Calculated properties

1. Mg$_2$Sn$_2$P$_3$As in C2, No. 5, biaxially strained by +2.25% in the (001) plane: HSE06 maximum first-shell bond length around arsenic 2.651 angstrom, out-of-plane strain normal to (001) -1.959 %
2. ZnY$_2$ intermetallic in P4/mmm, No. 123: r²SCAN mean density of states in a window of roughly ±0.2 eV centred on E$_F$ 1.132 states/eV per atom, direction-averaged ω$_p$ 2.465 eV, Drude plasma frequency for light polarized in the basal plane 2.685 eV, ħω_p,c 1.952 eV, direction-averaged ρλ 22.34 10⁻¹⁶ Ω m², ρ$_{0λ}$ within the basal plane 19.47 10⁻¹⁶ Ω m²
3. Pd$_5$Ag$_3$ intermetallic in Cmmm, No. 65, +0.8% [010] uniaxial strain: EAM (force field) wavenumber of the lowest-lying optical phonon at the Brillouin zone centre (negative if imaginary) 79.84 cm-1
4. V$_5$Fe intermetallic in Cmmm, No. 65: r²SCAN volume per atom 12.5 Å^3/atom
5. BaCu2SiS3Se in P1: r²SCAN wavenumber of the lowest-lying optical phonon at the Brillouin zone centre (negative if imaginary) 37.43 cm-1
6. A15 Nb$_3$Au: LDA mean density of states in a window of roughly ±0.4 eV centred on E$_F$ 1.137 states/eV per atom
7. zirconium titanium nickel silicide (ZrTi$_2$Ni$_3$Si$_3$) in P3m1, No. 156, lattice parameters set to ZrTi$_2$Pt$_3$Si$_3$ values: r²SCAN wavenumber of the lowest-lying optical phonon at the Brillouin zone centre (negative if imaginary) 98.71 cm-1
8. LaRu$_2$Ga$_2$ intermetallic in I4/mmm, No. 139: GGA-PBEsol bulk modulus 118 GPa
9. indium gallium telluride (InGaTe$_3$) in Cmc2$_1$, No. 36, +4.5% axial strain along [100] at fixed cross-section: r²SCAN+D3(BJ) calculated minimum vertical band gap 0.791 eV
10. Y4FeRuNi2 in I4/mmm, no. 139, (110) plane strained biaxially by -1.5%: GGA-PBEsol (remark: without LO-TO splitting) highest-frequency Γ mode without LO–TO splitting 226 cm-1
11. NbPtCu4 in F-43m, +0.8% biaxial strain in the (110) plane: HSE06 calculated energy band gap 0.00 eV
12. calcium mercury selenide (CaHgSe$_2$) in R$\bar{3}$m, No. 166: GGA-PBEsol hole eff. mass (directional harmonic avg.) 0.353 m_e